First-principles data

SnGa4Ge3Se4 [Cm] | SevenNet-l3i5 (machine-learned potential) (remark: doubtful: it includes the strain energy of another functional's geometry) | energy of mixing from GaGeSe and GaSnSe in the R-3m structure 0.607 meV/atom
SnGa2GeSe2 [Cm] | SevenNet-l3i5 (machine-learned potential) (remark: doubtful: it includes the strain energy of another functional's geometry) | energy of mixing from GaGeSe and GaSnSe in the R-3m structure 2.372 meV/atom